Simulation summary

Compound & Symmetry & Theory & Result \\
\hline
ScHf2Ru4Al & R-3m & r²SCAN & electric field gradient Vzz at Sc 0.51 ×10²¹ V/m²; EFG asymmetry (Sc) 0.00; absolute value of eQV_zz/h at the scandium nucleus 2.72 MHz; highest zero-field quadrupole resonance frequency of the Sc nuclei 0.582 MHz; electric field gradient Vzz at Hf 1.25 ×10²¹ V/m²; EFG asymmetry (Hf) 0.00 \\
C11H9CuIN3O & P-1 & r²SCAN+rVV10 & electric field gradient Vzz at Cu -5.75 ×10²¹ V/m²; EFG asymmetry (Cu) 0.94; absolute value of eQV_zz/h at the copper nucleus 30.6 MHz; highest zero-field quadrupole resonance frequency of the Cu nuclei 17.4 MHz; electric field gradient Vzz at O 19.4 ×10²¹ V/m²; EFG asymmetry (O) 0.72 \\
CsErSnI6 (cesium erbium tin iodide) & P312 & r²SCAN+rVV10 & electric field gradient Vzz at I -17.6 ×10²¹ V/m²; EFG asymmetry (I) 0.57; absolute value of eQV_zz/h at the iodine nucleus 293 MHz; highest zero-field quadrupole resonance frequency of the I nuclei 83.1 MHz \\
Fe6GaAl & P4/mmm & r²SCAN & electric field gradient Vzz at Ga 0.47 ×10²¹ V/m²; EFG asymmetry (Ga) 0.00; absolute value of eQV_zz/h at the gallium nucleus 1.95 MHz; highest zero-field quadrupole resonance frequency of the Ga nuclei 0.976 MHz; electric field gradient Vzz at Al 0.04 ×10²¹ V/m² \\
Sr-Zn-Sn compound Sr2Zn6Sn3 & P-62m & r²SCAN & electric field gradient Vzz at Sr -0.12 ×10²¹ V/m²; EFG asymmetry (Sr) 0.00; absolute value of eQV_zz/h at the strontium nucleus 0.865 MHz; highest zero-field quadrupole resonance frequency of the Sr nuclei 0.144 MHz; electric field gradient Vzz at Sn -5.36 ×10²¹ V/m²; EFG asymmetry (Sn) 0.25 \\
Ni-Pt-Cu compound Ni5Pt2Cu & I4/mmm & r²SCAN & electric field gradient Vzz at Cu 1.12 ×10²¹ V/m²; EFG asymmetry (Cu) 0.00; absolute value of eQV_zz/h at the copper nucleus 5.95 MHz; highest zero-field quadrupole resonance frequency of the Cu nuclei 2.98 MHz \\
Ca3Zn2Sn & Cmmm & r²SCAN & electric field gradient Vzz at Zn -1.90 ×10²¹ V/m²; EFG asymmetry (Zn) 0.17; absolute value of eQV_zz/h at the zinc nucleus 5.61 MHz; highest zero-field quadrupole resonance frequency of the Zn nuclei 1.67 MHz; electric field gradient Vzz at Sn 7.53 ×10²¹ V/m²; EFG asymmetry (Sn) 0.48 \\
La-Pd-Ga compound La2Pd5Ga4 & Fmmm & r²SCAN & electric field gradient Vzz at La -6.12 ×10²¹ V/m²; EFG asymmetry (La) 0.75; absolute value of eQV_zz/h at the lanthanum nucleus 30.5 MHz; highest zero-field quadrupole resonance frequency of the La nuclei 6.13 MHz; electric field gradient Vzz at Ga -8.58 ×10²¹ V/m²; EFG asymmetry (Ga) 0.30 \\
Ru2NbGe (ruthenium niobium germanide) & I4/mmm & r²SCAN & electric field gradient Vzz at Ru 3.45 ×10²¹ V/m²; EFG asymmetry (Ru) 0.00; absolute value of eQV_zz/h at the ruthenium nucleus 38.3 MHz; highest zero-field quadrupole resonance frequency of the Ru nuclei 11.5 MHz; electric field gradient Vzz at Nb -1.69 ×10²¹ V/m²; EFG asymmetry (Nb) 0.00 \\
CsCuPuS3 (cesium copper plutonium sulfide) & Cmcm & r²SCAN+rVV10 & electric field gradient Vzz at Cs 7.09 ×10²¹ V/m²; EFG asymmetry (Cs) 0.72; absolute value of eQV_zz/h at the cesium nucleus 0.588 MHz; highest zero-field quadrupole resonance frequency of the Cs nuclei 0.119 MHz; electric field gradient Vzz at Cu -0.51 ×10²¹ V/m²; EFG asymmetry (Cu) 0.55 \\
V-Cr-Co compound VCrCo2 & P4/mmm & r²SCAN & electric field gradient Vzz at V -0.58 ×10²¹ V/m²; EFG asymmetry (V) 0.00; absolute value of eQV_zz/h at the vanadium nucleus 0.730 MHz; highest zero-field quadrupole resonance frequency of the V nuclei 0.156 MHz; electric field gradient Vzz at Cr 0.94 ×10²¹ V/m²; EFG asymmetry (Cr) 0.00 \\
Y-Co-Ga compound Y3Co4Ga2 & C2/m & r²SCAN & electric field gradient Vzz at Ga 9.56 ×10²¹ V/m²; EFG asymmetry (Ga) 0.21; absolute value of eQV_zz/h at the gallium nucleus 39.5 MHz; highest zero-field quadrupole resonance frequency of the Ga nuclei 19.9 MHz \\